Computed values

r2SCAN gives C substituting for N (next to 2 Al) in In2Al2N3P (Cm) (1 in 12) (remark: doubtful) a substitutional energy of 2.74 eV. PBE gives V substituting for Ti in HfTiO4 (P21212) (1 in 4) a substitutional energy of 2.32 eV. LDA gives substitutional germanium on the phosphorus site in wurtzite boron phosphide (substituted fraction x = 1/18) (remark: doubtful: it includes the strain energy of another functional's geometry) a substitutional energy of 2.07 eV. PBE+D3 predicts that substitutional nitrogen on the oxygen site (site 3 of 3) in monoclinic gallium(III) oxide (substituted fraction x = 1/18) (remark: doubtful: it includes the strain energy of another functional's geometry) has a substitutional energy of 4.54 eV. SevenNet-0 (machine-learned potential) predicts that substitutional silicon on the germanium site (site 2 of 4) in Ti₉WGe₆ (Amm2) (substituted fraction x = 1/12) has a substitutional energy of -0.34 eV. PBEsol predicts that substitutional carbon on the nitrogen site (site 1 of 4) in Ga₃AlN₄ (P3m1) (substituted fraction x = 1/16) has a substitutional energy of 3.99 eV. PBEsol gives Zn substituting for Ga in InGaTe2 (I4/mcm) (1 in 8) (remark: doubtful) a substitutional energy of 0.02 eV. r2SCAN predicts that Sr substituting for Cs in CsCd4As3 (P4/mmm) (1 in 4) has a substitutional energy of 0.33 eV. PBEsol predicts that substitutional carbon on the germanium site (site 4 of 4) in SiGe (P1) (substituted fraction x = 1/16) (remark: doubtful) has a substitutional energy of 1.44 eV. r2SCAN gives substitutional nitrogen on the oxygen site (next to 4 Mg and 2 Zn) in MgZnO₂ (P4/mmm) (substituted fraction x = 1/16) (remark: doubtful) a substitutional energy of 5.41 eV. MACE-MPA-0 (machine-learned potential) gives substitutional hafnium on the manganese site in MnB₂ (manganese diboride) (P6/mmm) (substituted fraction x = 1/8) a substitutional energy of -0.90 eV. r2SCAN predicts that substitutional silicon on the germanium site in ThRu₂Ge₂ (I4/mmm) (substituted fraction x = 1/10) has a substitutional energy of -0.66 eV.